crystal; system; theory; remark; aluminum 2p3/2 ionisation energy referred to the adsorbate-free surface's vacuum level after calibration against a single measured line [eV]
Al2O3 (amorphous, 7.2 surface OH per nm²); "surface Al atom (bonded to 4 O, and to F of the adsorbate; 2.4 Å below the adsorbate-free surface's top heavy atom) beside intact adsorbed MoF6, surface concentration Γ = 0.90 nm⁻²"; PBEsol ΔSCF on r2SCAN+rVV10 geometries; "its lab check passed, but had no case like this; one small patch, and a learned potential made the glass; the surface is metastable, as it has a lower form; includes a rearrangement of the slab; its calibration, in a metal, may not carry over; at best metastable, as a reacted form is lower; a bond of the surface opens"; 79.88